First-principles data

hexagonal WRh3 in P6_3/mmc, Nb_Rh, on 1 of 18 sublattice sites by PBEsol → substitution energy 0.5 eV
Ba2CaS3 in Immm, (001) surface, 13.0 Å film by HSE06 → calculated min. direct gap 3.049 eV
SrRu2O6 in P-31m, N substituting for O, 1 in 18 by SevenNet-0 (machine-learned potential) → substitution energy 2.6 eV
CdHfF6, (001) film, about 8 Å thick by HSE06 → ionization potential (IP) 11.5 eV